{"compound": "bare W(110) versus amorphous SiO2 with 4.1 OH per nm²", "system": "initial uptake of HfCl4 after the inhibitor butanoic acid (100 Pa; a layer with a one-molecule gap in each cell wherever it stays), precursor at 10 Pa", "method": "transition-state theory on r2SCAN+rVV10 (no better than guessing on published processes)", "remark": "this method missed its lab check on sticking probabilities; first steps on ideal surfaces, not a film's selectivity; one patch of a glass that a learned potential made; the slab has a lower form; this approach missed its lab check on selectivity; uptake on SiO2 is rough; uptake on W(110) is rough", "log10 of the uptake rate on W(110) over that on SiO2 (150 °C)": 0.0, "log10 of the uptake rate on W(110) over that on SiO2 (250 °C)": 0.0, "log10 of the uptake rate on W(110) over that on SiO2 (350 °C)": 0.0}